Simulation summary

| Formula | Space group | Functional | Volume [Å³ per atom] |
|---|---|---|---|
| AuV₃C₂ | C2/m | r²SCAN | 11.5 |
| Cu3Nb7O19 | R-3c | r2SCAN+U | 11.8 |
| La(CO3)F | P-62c | r²SCAN | 12.2 |
| La3SbTe3 | P213 | r2SCAN+rVV10 | 32.2 |
| ScW4N6 | P-31m | r²SCAN | 10.7 |
| Ag₂Pt | Immm | r²SCAN | 16.5 |
| HfGe | Cmcm | r2SCAN+rVV10 | 17.9 |
| NiAu2F12 | R-3 | r2SCAN+rVV10 | 12.4 |